Simulation summary

We ran RPBE on r2SCAN geometries on gallium impurity atoms dissolved in TiSi2 in Fddd, no. 70 (Δμi ≤ 0 and vacancy E_f ≥ 0 as the only bounds on the rich limits, no limits from other compounds) (remark: the same calculation in r2SCAN missed its lab check) and found that its equilibrium Ea for Si-vacancy-assisted diffusion from the ground-state site, Ti-rich is 2.09 eV and its Si-rich equilibrium activation enthalpy of diffusion via V_Si, with its most stable site as the zero of energy is 2.87 eV.